First-principles data

the coincidence interface of Mo(110) with Ta-terminated WC-type TaN(0001), matched at 15:14 surface cells, rotated by 0.4°, TaN strained by 1.4% and -0.7% | GGA-PBEsol (remark: not checked against measurements; an idealized interface) | work of separation on the Mo side of the interface, with the Mo interfacial layer left behind 6.27 J m⁻²
the coincidence interface of Mo(110) with Al-terminated α-Al2O3(0001), matched at 11:4 surface cells, rotated by 7.1°, Al2O3 strained by 2.4% and -3.9% | GGA-PBEsol (remark: not checked against measurements; an idealized interface; the partner is strained, as a thick film wouldn't be; its electronic or magnetic state is unsure) | work of separation on the Mo side of the interface, with the Mo interfacial layer left behind 6.22 J m⁻²
coincidence interface of Mo(110) with β-Si3N4(0001), 15:2 lattice match, 19.5° rotation, strains of 3.6% and 1.5% in Si$_{3}$N$_{4}$ | GGA-PBEsol (remark: not checked against measurements; an idealized interface; the partner is strained, as a thick film wouldn't be; a lower structure may exist) | work of separation on the Mo side of the interface, with the Mo interfacial layer left behind 6.08 J m⁻²
coincidence interface of Mo(110) with Ru(0001), 15:16 surface unit cells, twist angle 24.7°, in-plane strain in Ru of 3% and 0.9% | r²SCAN (remark: not checked against measurements; an idealized interface) | work of separation on the Mo side of the interface, with the Mo interfacial layer left behind 5.99 J m⁻²
the coincidence interface of Mo(110) with O-terminated α-quartz SiO2(0001), matched at 17:6 surface cells, rotated by 4.7°, SiO2 strained by -0.9% and -4.3% | r²SCAN+rVV10 (remark: not checked against measurements; an idealized interface; the partner is strained, as a thick film wouldn't be; the partner has distorted; the bare oxygen-rich face may have a lower form) | work of separation on the Mo side of the interface, with the Mo interfacial layer left behind 6.50 J m⁻²